DFT results

WC-type NbN, tantalum dopant on a niobium site, 1 in 18 by DFT-PBE → energy of substitution -0.01 eV
triclinic CdZnNbVO₇ [P1, triclinic] by PBE0 (remark: doubtful: it includes the strain energy of another functional's geometry) → mixing energy relative to CdZnV₂O₇ and CdZnNb₂O₇ in the C2 structure -10.31 meV/atom
monoclinic Sc₂GeHfO₇ (010) [Cm, monoclinic], 4.4 Å film by BLYP (remark: doubtful: it includes the strain energy of another functional's geometry) → E_surf 1.13 J m-2
rhombohedral Mg₂Hg₂S₃Se (11-20) [R3m, rhombohedral], 8.4 Å film by DFT-r2SCAN → E_surf 0.40 J m-2
tetragonal ordered SnSe₀.₅S₀.₅ [P4/mmm, tetragonal] by DFT-r2SCAN → atomic volume 25.7 Å³ per atom
vulcanite CuTe, nanosheet, 4 layers by rVV10 (remark: doubtful) → electron work function 4.73 eV
RuIr [P-6m2], (11-20) surface, 9.5 Å film by DFT-PBEsol → E_surf 3.78 J m-2
LaYO3 [P21/m], (010) surface, 7.5 Å film by WC → ionisation energy 4.09 eV
PdAuSn₈, (010)-oriented slab, about 12 Å thick (on the ordered crystal's own axes), with Bi for the outermost Sn by DFT-PBE (remark: doubtful) → electronic DOS in a window of about ±0.2 eV centered on the Fermi energy 0.600 states/eV per atom
orthorhombic ordered W₀.₅Mo₀.₅N [Imm2, orthorhombic] by MACE-MPA-0 (machine-learned potential) → ΔE_f -0.33 eV atom⁻¹
ZrTi2NbB8 [Cmmm] by DFT-r2SCAN → ΔE_f -1.00 eV atom⁻¹
tetragonal Pb₂ZrTiO₆ [P4mm, tetragonal], neutral titanium antisite on the lead site, 30-atom cell by DFT-PBE → mean outward relaxation of the nearest neighbours around the defect -0.168 Å, maximum change in position of a host atom 0.309 Å